Computed values

With r²SCAN-L, we obtain for orthorhombic Cl (chlorine) in No. 61 (under 8 GPa) a mean electron effective mass of 0.96 m_e.

Calculations on cubic Cs2KYBr6 in No. 225 (+3.6% biaxial strain parallel to (001)) with HSE06 yield a mean electron effective mass of 0.39 m_e.

Calculations on trigonal SrTeWO6 in No. 143 (cell parameters taken from BaTeWO6) with HSE06 yield a mean electron effective mass of 1.79 m_e.

With r²SCAN+D3(BJ), we obtain for monoclinic SiSSe in No. 14 (uniaxially strained by -1% along [001]) (remark: doubtful) a mean electron effective mass of 0.62 m_e.

With HSE06+D3, we obtain for orthorhombic CClN in No. 59 (under 1.5 GPa) a mean electron effective mass of 0.80 m_e.

With TM, we obtain for rhombohedral MgCN2 (magnesium cyanamide) in No. 166 (uniaxially strained by -1% along [0001]) a mean electron effective mass of 0.96 m_e.

With LAK, we obtain for orthorhombic Cs2KRbMg2Cd2Sb4 in No. 42 (uniaxially strained by +2.4% along [100]) a mean electron effective mass of 0.19 m_e.

Calculations on monoclinic C2H8FN4O4P in No. 9 with r²SCAN+D3(BJ) (remark: doubtful) yield a mean electron effective mass of 3.41 m_e.

Calculations on CsRbAgBi in Amm2 with r2SCAN yield a mean electron effective mass of 0.21 m_e.

With r²SCAN+D3(BJ), we obtain for triclinic C14H10N4O4 in No. 2 a mean electron effective mass of 3.94 m_e.

With HSE06, we obtain for Ag2CdGeTe3Se in Cm a mean electron effective mass of 0.08 m_e.

In experiments on unstrained BaO (phase not stated), the electron mass is 0.86 m_e (500 to 700 K, polaron, Hall mobility). With HSE06, we obtain for NiAs-type barium monoxide in No. 194 (-2% biaxial strain parallel to (10-10)) (remark: doubtful) a mean electron effective mass of 0.56 m_e.

With r2SCAN, we obtain for WAlO4 in C2/m (+1.2% biaxial strain in the (001) plane) (remark: doubtful) a mean electron effective mass of 3.87 m_e.

Calculations on tetragonal Ga3BP4 in No. 121 (under 3 GPa) with GLLB-SC yield a mean electron effective mass of 0.32 m_e.

With r²SCAN+D3(BJ), we obtain for monoclinic C7H10O5 in No. 4 (under 1.5 GPa) (remark: doubtful: two programs disagree under rVV10) a mean electron effective mass of 3.86 m_e.

Calculations on YBrClI in P-1 (-0.5% uniaxial strain along [010]) with rVV10 (remark: doubtful) yield a mean electron effective mass of 1.22 m_e.

Calculations on BAlN2 in Pca21 with PBEsol yield a mean electron effective mass of 0.66 m_e.

When Ar (solid, Fm-3m) at ambient pressure is measured, the electron mass is 0.5 m_e (from Wannier series of Xe impurity, impurity exciton spectra). Calculations on face-centered cubic argon (under 8 GPa) with r²SCAN+D3(BJ) yield a mean electron effective mass of 0.45 m_e.

Calculations on Li3MoO3H3 in R3 with HSE06 (remark: doubtful) yield a mean electron effective mass of 3.28 m_e.

With MS2, we obtain for trigonal Sr5PbSe6 in No. 162 a mean electron effective mass of 1.25 m_e.

With rev-vdW-DF2, we obtain for orthorhombic AgHgS in No. 46 a mean electron effective mass of 0.44 m_e.

With PBEsol, we obtain for tetragonal GaBN2 in No. 115 (uniaxially strained by +1% along [110]) (remark: doubtful: the result may have an error that comes from the set-up or the analysis) a mean electron effective mass of 0.46 m_e.

Calculations on orthorhombic BaSrHfS4 in No. 65 (-0.5% biaxial strain parallel to (001)) with r²SCAN+SOC (remark: doubtful) yield a mean electron effective mass of 0.27 m_e.

With LDA, we obtain for orthorhombic ZrGeO4 (zirconium germanate) in No. 65 a mean electron effective mass of 0.36 m_e.